Computed values

crystal, symmetry, theory, transverse sound velocity vt of the polycrystalline aggregate [km s⁻¹], Debye temperature derived from elastic moduli [K]
magnesium zinc fluoride (Mg3ZnF8), "Immm, #71", PBEsol, 3.579, 533.0
Hg4Te3Se, "P-43m, #215", PET-OMat-S+D3(BJ) (machine-learned potential), 1.289, 133.5
ZnCd7S2Se2Te4, "Pm, #6", PET-OMat-S (machine-learned potential), 1.701, 180.6
titanium vanadium carbide (TiV2C3), "Immm, #71", GFN1-xTB (tight binding), 4.628, 741.5
Mg6ZnCdS8, P-1, MACE-MPA-0 (machine-learned potential), 3.469, 437.7
Cd3ZnTeSe3, Amm2, Stillinger-Weber (force field), 2.254, 246.4
sodium silver indium sulfide (Na2AgIn3S6), "C2/m, #12", PET-OMat-S (machine-learned potential), 2.226, 267.7
tin silicide (SnSi7), "P-43m, #215", GFN1-xTB (tight binding), 3.726, 435.9
mercury zinc cadmium telluride (Hg2ZnCdTe4), "I-42m, #121", SevenNet-l3i5 (machine-learned potential), 1.444, 147.7
magnesium zinc cadmium oxide (MgZn2CdO4), "Pm, #6", SevenNet-l3i5 (machine-learned potential), 2.502, 353.1
MgBiSbO6, "P4_2nm, #102", PBEsol, 3.301, 477.9
Ca6Ge2SO, C2/m, PBEsol, 2.797, 323.5
Cs5KTe2H2, I4/mmm, PBEsol, 1.517, 149.5
yttrium silver lead silicide (Y3Ag3PbSi2), "P-6, #174", PET-MAD-S 1.6 (machine-learned potential), 2.477, 295.4
Ba4ZrSnTi2O12, "Pmm2, #25", SevenNet-0 (machine-learned potential), 3.444, 468.2
Ta8BC3, "P422, #89", MACE-MPA-0 (machine-learned potential), 2.615, 369.1
K2BiSbO6, R3, MACE-MPA-0 (machine-learned potential), 2.370, 307.5
strontium calcium zinc nitride (SrCa3Zn2N4), "Amm2, #38", MACE-MPA-0 (machine-learned potential), 3.262, 419.8
RuNiPtAl3, C2/m, PET-OMat-S (machine-learned potential), 2.785, 391.1
Mg4ZnCdO6, Pm, SevenNet-l3i5+D3(BJ) (machine-learned potential), 4.011, 614.9
Sc4In2GaAlN8, "Cm, #8", PET-MAD-S 1.6+D3(BJ) (machine-learned potential), 4.783, 713.5
Mg4Ir10CoNiB4, "P4/m, #83", PET-OMat-S (machine-learned potential), 2.571, 365.2
Si4GeC3, "P-43m, #215", PBE, 5.525, 776.4
Cu6Br5Cl, "P31m, #157", PET-OMAD-S (machine-learned potential), 1.389, 169.3